monoclinic Pd₇V₅ (1 0 0) [C2/m], 12.2 Å thick | hybrid DFT (HSE06) (remark: doubtful: it includes the strain energy of another functional's geometry) | surface energy 2.09 J/m²
tetragonal YLa₄Se₅ (1 1 0) [I4/mmm], 11.9 Å thick | DFT (r2SCAN) | surface energy 0.55 J/m²
tetragonal InTa₄ (0 0 1) [I4/m], 5.2 Å thick | PET-MAD-S 1.6 (machine-learned potential) | surface energy 2.57 J/m²
tetragonal Ga₂In₃As₂Sb₃ (1 0 0) [I-4m2], 6.6 Å thick | r2SCAN+rVV10 | surface energy 0.65 J/m²
rhombohedral VZrHf₂N₄ (11-20) [R3m], 4.7 Å thick | PET-MAD-S 1.6 (machine-learned potential) | surface energy 2.83 J/m²
cubic In₂Zr₆N (1 1 1) [Fm-3m], 15.4 Å thick | DFT-PBEsol | surface energy 1.72 J/m²
orthorhombic antiperovskite Ba₃GeO (1 0 0), 7.5 Å thick | SOGGA (remark: doubtful: it includes the strain energy of another functional's geometry) | surface energy 0.40 J/m²
Ba2PdO3 [Immm], (001) surface, 13.2 Å film | DFT (r2SCAN) | surface energy 0.50 J/m²